Computed values

crystal; symmetry; system; theory; remark; result
IrCo2Al4; R-3m; -; v2-sregTM; -; near-Fermi-level density of states (DOS, window half-width ≈ 0.4 eV) 0.588 states/eV per atom
KAlSTe; I212121; -; PET-OMAD-S (machine-learned potential); -; average volume per atom 30 Å3/atom
wolframite-type MgMoO4; -; Sn dopant on a Mg site, 1 in 4; DD-RSH-CAM; doubtful: the k-mesh, or the interpolation on it, may be too coarse; computed HOMO-LUMO energy gap ΔEHL 0.416 eV
monoclinic La2SiO5; -; Ti dopant on a La site (8-fold site), 1 in 8; r²SCAN; doubtful: two programs disagree under PBEsol; max. atomic spin moment ms 0.668 Bohr magnetons
TaNb2Mo3; P4/mmm; (101) surface, 12.1 Å film; PBEsol; -; γ_surf 3.3 J/m^2
HfTiTe4; Imma; Sc substituting for Hf, 1 in 4; r²SCAN; -; energy of substitution -0.6 eV
CoCu8; I4/mmm; (101) face, 9.7 Å film; PBEsol+DMFT; -; "long-time d-shell moment in the paramagnet (maximum over sites) 1.443 Bohr magnetons; maximum instantaneous local moment of a d shell 1.728 Bohr magnetons; quasiparticle mass enhancement factor m*/mb 2.706"
IrCu; P4/nmm; (001) surface, 14.0 Å film; r2SCAN+SOC; -; near-Fermi-level density of states (DOS, window half-width ≈ 0.2 eV) 1.005 states/eV per atom
ordered Ba0.8Sr0.2Au; P4/mmm; (110) face, 8.3 Å film; r²SCAN; -; near-Fermi-level density of states (DOS, window half-width ≈ 0.2 eV) 0.850 states/eV per atom
Ti4InSnC2; P-6m2; Al substituting for In, 1 in 4; PBEsol+DMFT; -; "long-time d-shell moment in the paramagnet (maximum over sites) 0.086 Bohr magnetons; maximum instantaneous local moment of a d shell 1.580 Bohr magnetons"
Na2CrO4; I-42m; neutral Na vacancy, 28-atom cell; r²SCAN; -; "cell spin magnetic moment 1 Bohr magnetons; max. atomic spin moment ms 0.098 Bohr magnetons"
TaNbO5; P2/m; S dopant on an O site (site 4 of 6), 1 in 20; evGW0@PBEsol; -; "computed largest eigenvalue gap in the neighborhood of the Fermi level 3.092 eV; computed HOMO-LUMO energy gap ΔEHL 3.092 eV"
6H-BaFeO3; P63/mmc; -; r2SCAN+rVV10; -; "near-Fermi-level density of states (DOS, window half-width ≈ 0.4 eV) 0.233 states/eV per atom; spin polarization P close to the Fermi level -90.66 %; max. atomic spin moment ms 3.767 Bohr magnetons"
ordered Ta1.5Nb1.5Pt; R32; neutral Pt on the Nb site, 32-atom cell; r²SCAN; -; "average outward relaxation of the first-neighbor shell around the defect -0.001 Å; largest displacement of a host atom 0.091 Å"
NaCdPS4; I-4; (100) surface, 9.6 Å film; HSEsol; -; E_vac − E_VBM 6.6 eV
Au2AgZn; P4/mmm; neutral Ag on the Au site, 32-atom cell, from the pure elements; SevenNet-0 (machine-learned potential); -; formation energy 0.2 eV
Sr2PtIn6; P-3m1; (10-10) face, 5.7 Å film; PET-OMat-S (machine-learned potential); -; γ_surf 0.4 J/m^2
Mn5Ni; P-62m; Al substituting for Ni, 16.7% Al; EV93; -; near-Fermi-level density of states (DOS, window half-width ≈ 0.4 eV) 1.244 states/eV per atom
Rb2GeAs2; Ibam; neutral Rb vacancy, 30-atom cell; r²SCAN; doubtful: the moment doesn't fit the electron count, so bands are partly filled on this k-mesh; "cell spin magnetic moment 0.880 Bohr magnetons; max. atomic spin moment ms 0.088 Bohr magnetons"
Cd2SSe; Pmmn; (010) surface, 11.0 Å film; HSE06; -; computed smallest valence-to-conduction band gap at the same k-point 0.995 eV
Ti3Ni4Bi4; I-42m; -; HSE06; -; average volume per atom 19 Å3/atom
Cu2InSi; P21/m; (001) surface, 12.5 Å film; r²SCAN; -; γ_surf 0.7 J/m^2
FeBi2SnO6; P21/c; -; PBEsol+U; -; total magnetic moment per atom 0.4 Bohr magnetons per atom
Ba2Au3; R-3m; neutral Ba vacancy, 35-atom cell, Au-rich; TM; doubtful: it includes the strain energy of another functional's geometry; formation energy 2.1 eV
ZnTiO3; P-1; (010) face, 9.7 Å film; r²SCAN; -; E_vac − E_VBM 7.3 eV
Zr5Ga2C3; C2/m; Ge dopant on a Ga site, 1 in 6; r2SCAN+D3(BJ)-ATM; -; near-Fermi-level density of states (DOS, window half-width ≈ 0.4 eV) 0.275 states/eV per atom
Ca2AlBiO6; P21/c; (010) surface, 11.1 Å film; TM; -; electron affinity χ 4.9 eV
MgAu2Bi; P4/mmm; (110) surface, 7.3 Å film; PBEsol; doubtful; work function Φ 4.2 eV
LaRuSi2; P21/m; (010) face, 4.1 Å film; HISS+SOC; doubtful; near-Fermi-level density of states (DOS, window half-width ≈ 0.2 eV) 0.369 states/eV per atom
Y5PdCu4; P4/mmm; neutral Pd-on-Cu antisite (site 2 of 2), 40-atom cell, from the pure elements; r²SCAN; -; formation energy -1.3 eV
Ag2Zn5Al; I4/mmm; In dopant on a Zn site (next to 4 Ag, 2 Al and 6 Zn), 1 in 20; OFR2; -; near-Fermi-level density of states (DOS, window half-width ≈ 0.4 eV) 0.301 states/eV per atom
CoCrP2; P21/m; -; HSE06; doubtful: it includes the strain energy of another functional's geometry; E_form -0.2 eV/atom